{"formula": "Sn6SiC", "sg": "P3m1", "xc": "GGA-PBEsol", "frequency of the lowest Γ-point optical mode (negative values denote imaginary frequencies) [cm⁻¹]": 22.67}
{"formula": "cubic intermetallic ScTiMn4", "sg": "F-43m, #216", "case": "(111)-plane biaxial strain: -3%", "xc": "GGA-PBEsol", "frequency of the lowest Γ-point optical mode (negative values denote imaginary frequencies) [cm⁻¹]": 172.8}
{"formula": "rhombohedral CsLuSSe", "sg": "R3m, #160", "xc": "GGA-PBEsol", "frequency of the lowest Γ-point optical mode (negative values denote imaginary frequencies) [cm⁻¹]": 56.01, "direction-averaged lattice contribution to the thermal conductivity at room temperature [W/m·K]": 2.897, "phonon thermal conductivity perpendicular to the c-axis at room temperature [W/m·K]": 3.405, "phonon thermal conductivity along the c-axis at room temperature [W/m·K]": 1.880, "directionally averaged lattice thermal conductivity at room temperature without isotope scattering [W/m·K]": 2.909}
{"formula": "tetragonal copper mercury tin sulfide (Cu2HgSnS4)", "sg": "I-42m, #121", "case": "under uniaxial strain of -1% in the [110] direction", "xc": "r²SCAN", "frequency of the lowest Γ-point optical mode (negative values denote imaginary frequencies) [cm⁻¹]": 43.92}
{"formula": "orthorhombic intermetallic Nb5Mo", "sg": "Cmmm, #65", "case": "under uniaxial strain of -2.4% in the [010] direction", "xc": "HSE", "remark": "doubtful: differences from other cells or methods may come from unequal k-meshes, smearings or other settings", "frequency of the lowest Γ-point optical mode (negative values denote imaginary frequencies) [cm⁻¹]": 122.7}
{"formula": "tetragonal NaAgCdSnS4", "sg": "I-4, #82", "case": "in the NaAgZnSnS4 lattice", "xc": "r²SCAN", "frequency of the lowest Γ-point optical mode (negative values denote imaginary frequencies) [cm⁻¹]": 26.81, "mean electronic dielectric constant ε∞": 5.330, "directionally averaged long-wavelength refractive index": 2.309}
{"formula": "monoclinic copper cadmium indium selenide (CuCd2InSe4)", "sg": "Cm, #8", "xc": "LDA", "frequency of the lowest Γ-point optical mode (negative values denote imaginary frequencies) [cm⁻¹]": 36.32}
{"formula": "B2 TiRu", "case": "under +2.25% shear between [001] and [110]", "xc": "GGA-PBEsol", "frequency of the lowest Γ-point optical mode (negative values denote imaginary frequencies) [cm⁻¹]": 223.5}
{"formula": "monoclinic silver copper nitride (AgCuN2)", "sg": "C2/m, #12", "xc": "GGA-PBEsol", "frequency of the lowest Γ-point optical mode (negative values denote imaginary frequencies) [cm⁻¹]": 136.9}
{"formula": "orthorhombic CSe2", "sg": "C2221, #20", "xc": "r²SCAN", "frequency of the lowest Γ-point optical mode (negative values denote imaginary frequencies) [cm⁻¹]": -42.25}
{"formula": "rhombohedral bismuth indium selenide (BiInSe2)", "sg": "R3m, #160", "xc": "GGA-PBEsol", "frequency of the lowest Γ-point optical mode (negative values denote imaginary frequencies) [cm⁻¹]": 51.33}
{"formula": "tetragonal intermetallic Rh5Cu", "sg": "P4/mmm, #123", "case": "pressurized to 4 GPa", "xc": "GGA-PBEsol", "frequency of the lowest Γ-point optical mode (negative values denote imaginary frequencies) [cm⁻¹]": 97.25}
{"formula": "tetragonal SrZnGeS4", "sg": "I-4, #82", "xc": "GGA-PBEsol", "frequency of the lowest Γ-point optical mode (negative values denote imaginary frequencies) [cm⁻¹]": 82.60, "mean electronic dielectric constant ε∞": 5.670, "directionally averaged long-wavelength refractive index": 2.381, "extraordinary minus ordinary refractive index": -0.092}
{"formula": "HfTaCu", "sg": "P4/nmm", "xc": "PET-MAD-S 1.6 (machine-learned potential)", "frequency of the lowest Γ-point optical mode (negative values denote imaginary frequencies) [cm⁻¹]": 69.63}
{"formula": "trigonal cadmium mercury zinc selenide (CdHgZn2Se4)", "sg": "P3m1, #156", "xc": "Stillinger-Weber (force field)", "frequency of the lowest Γ-point optical mode (negative values denote imaginary frequencies) [cm⁻¹]": 41.20}
{"formula": "trigonal Ba3HfZrTiO9", "sg": "P3m1, #156", "case": "(0001)-plane biaxial strain: +1%", "xc": "HSE", "frequency of the lowest Γ-point optical mode (negative values denote imaginary frequencies) [cm⁻¹]": 83.47}